[DFT-PBEsol] Mn2Cu3 in I4/mmm, uniaxially strained by -0.5% along [100]: atomic volume = 12.3 Å3/atom